formula, space group, method, remark, result
IO₂PbSb, Cmcm, DFT-r2SCAN, -, square root of the 1D mean-square displacement of O at 0 K 6.2 pm; square root of the 1D mean-square displacement of O at room temperature 11.0 pm; square root of the 1D mean-square displacement of Sb at 0 K 3.6 pm; square root of the 1D mean-square displacement of Sb at room temperature 9.4 pm; square root of the 1D mean-square displacement of I at 0 K 4.5 pm; square root of the 1D mean-square displacement of I at room temperature 12.4 pm
BBa₂IO₃, P3̄m1, DFT-r2SCAN, -, square root of the 1D mean-square displacement of B at 0 K 5.5 pm; square root of the 1D mean-square displacement of B at room temperature 9.4 pm; square root of the 1D mean-square displacement of O at 0 K 6.4 pm; square root of the 1D mean-square displacement of O at room temperature 11.3 pm; square root of the 1D mean-square displacement of I at 0 K 4.7 pm; square root of the 1D mean-square displacement of I at room temperature 13.1 pm
germanium, -, DFT-r2SCAN, -, square root of the 1D mean-square displacement of Ge at 0 K 4.1 pm; square root of the 1D mean-square displacement of Ge at room temperature 8.5 pm
double perovskite Cs₂F₆NaSc, -, DFT-r2SCAN, "The zero-point shift is larger than 1.5 eV, far beyond any that we have tested, so it's doubtful", square root of the 1D mean-square displacement of F at 0 K 6.8 pm; square root of the 1D mean-square displacement of F at room temperature 12.1 pm; square root of the 1D mean-square displacement of Na at 0 K 6.9 pm; square root of the 1D mean-square displacement of Na at room temperature 12.3 pm; square root of the 1D mean-square displacement of Sc at 0 K 4.4 pm; square root of the 1D mean-square displacement of Sc at room temperature 8.9 pm
barium zinc tungstate, Fm3̄m, DFT-r2SCAN, -, square root of the 1D mean-square displacement of O at 0 K 5.8 pm; square root of the 1D mean-square displacement of O at room temperature 8.6 pm; square root of the 1D mean-square displacement of Zn at 0 K 4.2 pm; square root of the 1D mean-square displacement of Zn at room temperature 7.8 pm; square root of the 1D mean-square displacement of Ba at 0 K 3.5 pm; square root of the 1D mean-square displacement of Ba at room temperature 7.7 pm
Cd4SeS3, Pmn21, DFT-r2SCAN, -, square root of the 1D mean-square displacement of S at 0 K 5.3 pm; square root of the 1D mean-square displacement of S at room temperature 11.9 pm; square root of the 1D mean-square displacement of Se at 0 K 4.5 pm; square root of the 1D mean-square displacement of Se at room temperature 12.2 pm; square root of the 1D mean-square displacement of Cd at 0 K 4.7 pm; square root of the 1D mean-square displacement of Cd at room temperature 13.7 pm
As₄Cu₆S₁₂Zn₃, R3, DFT-r2SCAN, -, square root of the 1D mean-square displacement of S at 0 K 5.1 pm; square root of the 1D mean-square displacement of S at room temperature 9.7 pm; square root of the 1D mean-square displacement of Cu at 0 K 5.2 pm; square root of the 1D mean-square displacement of Cu at room temperature 12.2 pm; square root of the 1D mean-square displacement of Zn at 0 K 4.8 pm; square root of the 1D mean-square displacement of Zn at room temperature 10.9 pm
Ag₂AlInTe₄, I4̄, DFT-r2SCAN, -, square root of the 1D mean-square displacement of Te at 0 K 4.2 pm; square root of the 1D mean-square displacement of Te at room temperature 13.0 pm
cadmium diarsenide, I4₁22, DFT-r2SCAN, -, square root of the 1D mean-square displacement of As at 0 K 4.3 pm; square root of the 1D mean-square displacement of As at room temperature 10.3 pm; square root of the 1D mean-square displacement of Cd at 0 K 4.7 pm; square root of the 1D mean-square displacement of Cd at room temperature 13.8 pm
Ag₂In₂Se₃Te, C2, DFT-r2SCAN, -, square root of the 1D mean-square displacement of Te at 0 K 4.4 pm; square root of the 1D mean-square displacement of Te at room temperature 14.3 pm
calcium tin oxide, Cmcm, DFT-r2SCAN, -, square root of the 1D mean-square displacement of O at 0 K 5.3 pm; square root of the 1D mean-square displacement of O at room temperature 7.3 pm; square root of the 1D mean-square displacement of Ca at 0 K 4.7 pm; square root of the 1D mean-square displacement of Ca at room temperature 7.8 pm; square root of the 1D mean-square displacement of Sn at 0 K 3.0 pm; square root of the 1D mean-square displacement of Sn at room temperature 5.7 pm
CdTe, P6422, DFT-r2SCAN, -, square root of the 1D mean-square displacement of Cd at 0 K 5.0 pm; square root of the 1D mean-square displacement of Cd at room temperature 16.2 pm; square root of the 1D mean-square displacement of Te at 0 K 4.2 pm; square root of the 1D mean-square displacement of Te at room temperature 12.4 pm
As₂CaMg₂, P3̄m1, DFT-r2SCAN, -, square root of the 1D mean-square displacement of Mg at 0 K 5.7 pm; square root of the 1D mean-square displacement of Mg at room temperature 9.7 pm; square root of the 1D mean-square displacement of Ca at 0 K 5.4 pm; square root of the 1D mean-square displacement of Ca at room temperature 10.2 pm; square root of the 1D mean-square displacement of As at 0 K 4.2 pm; square root of the 1D mean-square displacement of As at room temperature 8.6 pm
Ca₂O₃Sr, P3̄m1, DFT-r2SCAN, -, square root of the 1D mean-square displacement of O at 0 K 5.8 pm; square root of the 1D mean-square displacement of O at room temperature 8.0 pm; square root of the 1D mean-square displacement of Ca at 0 K 4.5 pm; square root of the 1D mean-square displacement of Ca at room temperature 7.3 pm; square root of the 1D mean-square displacement of Sr at 0 K 3.7 pm; square root of the 1D mean-square displacement of Sr at room temperature 7.1 pm
chalcopyrite CuAlS2, I-42d, DFT-r2SCAN, -, square root of the 1D mean-square displacement of Al at 0 K 5.1 pm; square root of the 1D mean-square displacement of Al at room temperature 8.7 pm; square root of the 1D mean-square displacement of S at 0 K 4.9 pm; square root of the 1D mean-square displacement of S at room temperature 8.6 pm; square root of the 1D mean-square displacement of Cu at 0 K 5.3 pm; square root of the 1D mean-square displacement of Cu at room temperature 11.9 pm
stannite CuInS₄Zn₂, -, DFT-r2SCAN, -, square root of the 1D mean-square displacement of In at 0 K 4.0 pm; square root of the 1D mean-square displacement of In at room temperature 9.7 pm
ordered Hf₀.₅Ti₀.₅O₂, P1̄, DFT-r2SCAN, -, square root of the 1D mean-square displacement of O at 0 K 5.4 pm; square root of the 1D mean-square displacement of O at room temperature 7.6 pm; square root of the 1D mean-square displacement of Ti at 0 K 3.7 pm; square root of the 1D mean-square displacement of Ti at room temperature 6.2 pm; square root of the 1D mean-square displacement of Hf at 0 K 2.8 pm; square root of the 1D mean-square displacement of Hf at room temperature 5.9 pm
SrZn2O3, Immm, DFT-r2SCAN, -, square root of the 1D mean-square displacement of O at 0 K 5.9 pm; square root of the 1D mean-square displacement of O at room temperature 8.9 pm; square root of the 1D mean-square displacement of Zn at 0 K 4.0 pm; square root of the 1D mean-square displacement of Zn at room temperature 7.5 pm; square root of the 1D mean-square displacement of Sr at 0 K 4.2 pm; square root of the 1D mean-square displacement of Sr at room temperature 8.8 pm
CuGaTeSe, Cc, DFT-r2SCAN, -, square root of the 1D mean-square displacement of Cu at 0 K 5.2 pm; square root of the 1D mean-square displacement of Cu at room temperature 12.4 pm; square root of the 1D mean-square displacement of Ga at 0 K 4.4 pm; square root of the 1D mean-square displacement of Ga at room temperature 10.2 pm; square root of the 1D mean-square displacement of Se at 0 K 4.2 pm; square root of the 1D mean-square displacement of Se at room temperature 9.7 pm
breyite (monocalcium silicate), -, DFT-r2SCAN, -, square root of the 1D mean-square displacement of O at 0 K 5.7 pm; square root of the 1D mean-square displacement of O at room temperature 9.0 pm; square root of the 1D mean-square displacement of Si at 0 K 4.2 pm; square root of the 1D mean-square displacement of Si at room temperature 7.2 pm; square root of the 1D mean-square displacement of Ca at 0 K 4.9 pm; square root of the 1D mean-square displacement of Ca at room temperature 8.8 pm
ordered Ga₀.₈₇₅Al₀.₁₂₅As, F4̄3m, DFT-r2SCAN, -, square root of the 1D mean-square displacement of Al at 0 K 5.1 pm; square root of the 1D mean-square displacement of Al at room temperature 8.9 pm; square root of the 1D mean-square displacement of Ga at 0 K 4.3 pm; square root of the 1D mean-square displacement of Ga at room temperature 9.0 pm; square root of the 1D mean-square displacement of As at 0 K 4.0 pm; square root of the 1D mean-square displacement of As at room temperature 8.3 pm
MgSb₂Sr₂, Cmc2₁, DFT-r2SCAN, -, square root of the 1D mean-square displacement of Mg at 0 K 6.1 pm; square root of the 1D mean-square displacement of Mg at room temperature 11.6 pm; square root of the 1D mean-square displacement of Sr at 0 K 4.7 pm; square root of the 1D mean-square displacement of Sr at room temperature 12.2 pm; square root of the 1D mean-square displacement of Sb at 0 K 4.1 pm; square root of the 1D mean-square displacement of Sb at room temperature 10.8 pm
As₄CdMgSn₂, I4̄, DFT-r2SCAN, -, square root of the 1D mean-square displacement of Mg at 0 K 6.1 pm; square root of the 1D mean-square displacement of Mg at room temperature 12.2 pm; square root of the 1D mean-square displacement of As at 0 K 4.4 pm; square root of the 1D mean-square displacement of As at room temperature 10.7 pm; square root of the 1D mean-square displacement of Cd at 0 K 4.6 pm; square root of the 1D mean-square displacement of Cd at room temperature 13.1 pm
wurtzite ZnO, P63mc, DFT-r2SCAN, -, square root of the 1D mean-square displacement of O at 0 K 5.4 pm; square root of the 1D mean-square displacement of O at room temperature 8.7 pm; square root of the 1D mean-square displacement of Zn at 0 K 4.3 pm; square root of the 1D mean-square displacement of Zn at room temperature 9.0 pm
c-trihafnium tetranitride, -, DFT-r2SCAN, -, square root of the 1D mean-square displacement of N at 0 K 5.0 pm; square root of the 1D mean-square displacement of N at room temperature 6.1 pm; square root of the 1D mean-square displacement of Hf at 0 K 2.7 pm; square root of the 1D mean-square displacement of Hf at room temperature 5.6 pm
trithorium tetraphosphide, I4̄3d, DFT-r2SCAN, -, square root of the 1D mean-square displacement of P at 0 K 4.9 pm; square root of the 1D mean-square displacement of P at room temperature 7.7 pm; square root of the 1D mean-square displacement of Th at 0 K 2.9 pm; square root of the 1D mean-square displacement of Th at room temperature 6.9 pm
Cu2CdGeSe3S, Cm, DFT-r2SCAN, -, square root of the 1D mean-square displacement of S at 0 K 5.1 pm; square root of the 1D mean-square displacement of S at room temperature 10.5 pm; square root of the 1D mean-square displacement of Cu at 0 K 5.6 pm; square root of the 1D mean-square displacement of Cu at room temperature 14.2 pm; square root of the 1D mean-square displacement of Ge at 0 K 4.1 pm; square root of the 1D mean-square displacement of Ge at room temperature 9.5 pm
In₂Li₂S₆Si, Cc, DFT-r2SCAN, -, square root of the 1D mean-square displacement of Li at 0 K 10.3 pm; square root of the 1D mean-square displacement of Li at room temperature 17.0 pm; square root of the 1D mean-square displacement of Si at 0 K 4.9 pm; square root of the 1D mean-square displacement of Si at room temperature 9.7 pm; square root of the 1D mean-square displacement of S at 0 K 5.7 pm; square root of the 1D mean-square displacement of S at room temperature 11.9 pm
double perovskite O₆SbScSr₂, P2₁/c, DFT-r2SCAN, -, square root of the 1D mean-square displacement of Sb at 0 K 2.7 pm; square root of the 1D mean-square displacement of Sb at room temperature 4.9 pm
BaAuSeF, Cmme, DFT-r2SCAN, -, square root of the 1D mean-square displacement of Au at 0 K 4.2 pm; square root of the 1D mean-square displacement of Au at room temperature 13.9 pm
ordered Hg₀.₂₅Cd₀.₇₅Te, P4̄3m, DFT-r2SCAN, -, square root of the 1D mean-square displacement of Cd at 0 K 4.9 pm; square root of the 1D mean-square displacement of Cd at room temperature 15.6 pm; square root of the 1D mean-square displacement of Te at 0 K 4.3 pm; square root of the 1D mean-square displacement of Te at room temperature 13.5 pm; square root of the 1D mean-square displacement of Hg at 0 K 4.7 pm; square root of the 1D mean-square displacement of Hg at room temperature 18.2 pm
CaTaO2N, Pmc21, DFT-r2SCAN, -, square root of the 1D mean-square displacement of Ta at 0 K 2.7 pm; square root of the 1D mean-square displacement of Ta at room temperature 5.5 pm